| Formula | Space group | Case | Method | Remark | Valence band maximum below the vacuum level [eV] | measured |
|---|---|---|---|---|---|---|
| ordered In0.5Al0.5As0.5Sb0.5(11-20) surface | R3m | 6.6 Å film | DFT-PBEsol | - | 5.01 | - |
| InS | P63/mmc | sheet, 4 layers | DFT (LDA) | - | 6.03 | - |
| magnesium tin nitride (MgSnN2) | R3m | (11-20) face, 5.1 Å film | DFT-HSE06 | - | 5.66 | - |
| Ga5As2Sb3 | - | (100) film, about 8 Å thick ({110} on the underlying cubic axes), with P for the outermost As | DFT (LDA) | - | 4.97 | - |
| 3C-silicon carbide(110) surface | - | 6.2 Å film, hydrogen-capped | DFT-r2SCAN | - | 5.36 | - |
| AuPS4 | I-4 | (100) surface, 6.6 Å film | DFT-r2SCAN | - | 6.47 | - |
| indium phosphide (InP) | - | (110) face, 16.9 Å film | PBE0@PBE | - | 5.91 | ionisation energy 5.77 eV (single crystal, (110) face, 1x1 surface) |
| ordered In0.5Ga0.5Se | - | 2D sheet | PBEsol+D3 | doubtful | 5.27 | - |
| MoSeTe | P-3m1 | 2D sheet, 2 layers | DFT (LDA) | - | 4.36 | - |
| α-SnO | P4/nmm | sheet, 1 layer | rVV10 | - | 5.59 | SnO (P4/nmm): ionisation energy 4.65 eV (film, p-type, measured in air, photoelectron spectroscopy in air) |
| Sb2S3 | R-3m | sheet, 3 layers | DFT-HSE06 | - | 5.77 | - |
| ordered Cd0.2Zn0.8S0.2Se0.8(100) surface | Imm2 | 6.1 Å film | PBE+D3 | - | 5.82 | - |
| ZrNCl | - | sheet | HSE06@PBE | - | 7.10 | - |
| indium sulfide (In2S3) | R-3 | (11-20) face, 6.5 Å film | PBE+D3 | - | 6.07 | - |
| ordered Hf0.5Zr0.5Se2(100) surface | I-4m2 | 7.9 Å film | DFT-PBE | - | 5.40 | - |
| rock-salt lead sulfide(001) surface | - | 8.8 Å film | DFT-PBE | - | 4.15 | PbS (Fm-3m): ionisation energy 5 eV (photoemission threshold) |
| alpha-quartz silica(10-10) surface | - | 10.0 Å film | LAK | - | 8.18 | SiO2 (amorphous): ionisation energy 9.4 eV |
| indium arsenide (InAs) | Pa-3 | (001) face, 3.8 Å film | HSE03 | - | 5.63 | InAs (F-43m): ionisation energy 5.3 eV (photoemission threshold) |
| cubic boron arsenide(110) surface | - | 15.3 Å film | PBE+D3(BJ) | - | 4.95 | - |
| ordered In0.8Ga0.2P0.2As0.8(100) surface | I-4m2 | 8.4 Å film | DFT-PBEsol | - | 4.93 | - |
| ordered Cd0.5Zn0.5ClBr | Cm | 2D sheet, 1 layer | DFT (LDA) | - | 7.39 | - |
| ordered Sn0.5Ge0.5S0.5Se0.5 | Pmc21 | 2D sheet, 4 layers | rev-vdW-DF2 | doubtful | 5.00 | - |
| chalcopyrite cadmium germanium arsenide(110) surface | I-42d | 6.4 Å film | DFT-r2SCAN | - | 5.35 | - |
| MgSb2O6 | P42/mnm | (100) surface, 9.4 Å film | DFT-PBE | - | 8.16 | - |
| La3LuO6(11-20) surface | P3m1 | 5.8 Å film | DFT-PBE | - | 3.83 | - |
| α-lead fluoride(010) surface | Pnma | 3.9 Å film | DFT-r2SCAN | - | 7.16 | - |
| Sb2Te3 | R-3m | sheet, 1 layer | DFT (LDA) | - | 4.98 | - |
| HgTe | P3221 | (10-10) surface, 10.9 Å film | DFT-PBE | - | 5.12 | HgTe (F-43m): ionisation energy 5.5 eV (photoelectric threshold) |
| CdSb-type zinc monoantimonide(010) surface | - | 11.5 Å film | DFT-PBEsol | - | 4.39 | - |
| NaS2Yb(11-20) surface | R-3m | 3.9 Å film | DFT-r2SCAN | 4f levels left out | 5.98 | - |
| GeSiO4 | Cmmm | (010) surface, 12.3 Å film | DFT-PBEsol | - | 7.81 | - |
| cadmium chloride (CdCl2) | R-3m | 2D sheet, 4 layers | DFT-r2SCAN | - | 8.34 | - |